When ReB3 (R-3m) is calculated with SevenNet-0 (machine-learned potential) (remark: doubtful: it relaxed to a cell whose proportions differ from the given one's by over 8%), the elastic constant C44 is 125.0 GPa, the Poisson's ratio (Hill average) is 0.397, the longitudinal speed of sound in a polycrystal is 7.954 km/s, the transverse speed of sound in a polycrystal is 3.285 km/s and the elastic Debye temperature is 516.8 K.
When O2S2Sb4SeTe (P-1, triclinic) (P-1 site ordering, fraction of unlike pairs = 67%) is calculated with r²SCAN+D3(BJ), the energy relative to the Cm order is 2.210 meV/atom.
When BaFeGeO6 (P312, trigonal) is calculated with SevenNet-l3i5 (machine-learned potential) (remark: without LO-TO splitting), the top optical phonon is 570 cm⁻¹.
When CoRu5Sn6 (C2/m) is calculated with SevenNet-l3i5 (machine-learned potential), the volume is 19.4 Å³ per atom.